We ran RPBE on r2SCAN geometries on an added Nb atom in a-Ru₈₀P₂₀ (starting positions at the largest voids, after relaxation, mean over sites) (remark: not checked against measurements; a learned potential made the glass; other atoms move most in some hops) and found that its insertion energy at the transition state of the easiest hop, with respect to bulk Nb is 1.04 eV. We ran r²SCAN on an added Pd atom in a-Ru₈₀P₂₀ (starting positions at the largest voids, after relaxation, mean over sites) (remark: not checked against measurements; a learned potential made the glass; some hops don't start from their lowest state) and found that its insertion energy at the transition state of the easiest hop, with respect to bulk Pd is 2.09 eV.